Computed values

Task: estimate the HISS result for P on Si's site with added H near the interface of HfO2/SiO2 on Si0.75Ge0.25(001) strained to Si (3.1 Å into the Si0.75Ge0.25 from interface 1, the upper (001) face of Si0.75Ge0.25 against SiO2) (remark: one site in one model; the passivant doesn't stay bonded at the defect; the same calculation in HSE06 missed its lab check).
Answer: Et − Ev (+2/0), Si0.75Ge0.25 0.01 eV

Task: estimate the HISS result for a near-interfacial germanium vacancy in a SiO2/Si0.75Ge0.25 heterostructure ((001) orientation, Si0.75Ge0.25 strained to match Si) (in the Si0.75Ge0.25, 2.1 Å away from interface 1, site bonded to 1 germanium and 3 silicon atoms) (remark: one site in one model; a metastable level in HSE06; a lower state of another sort isn't counted; the same calculation in HSE06 missed its lab check).
Answer: Et − Ev (-1/-2), Si0.75Ge0.25 1.10 eV

Q: What does TASK give for a Si vacancy close to the interface of a Si0.75Ge0.25 epilayer pseudomorphically strained to Si(001) (3.4-Å depth into Si0.75Ge0.25 relative to interface 1, bonded to 4 Si atoms) (remark: one site in one model; one charge is only metastable; the same calculation in HSE06 missed its lab check)?
A: The Et − Ev (+2/+1), Si0.75Ge0.25 is -0.35 eV.